[r²SCAN] tetragonal Ra2TeF2 (I4/mmm), As_Te, 1 in every 5 substituted (remark: doubtful: the cell's symmetry or starting geometry may have kept it from a lower structure): mean distance from the doped site to its 20 nearest neighbours = 4.103 Å
[r²SCAN] tetragonal La2BiO2 (I4/mmm), Re_Bi, 1 in every 5 substituted: mean distance from the doped site to its 20 nearest neighbours = 3.853 Å, change in volume per atom = 4.017 %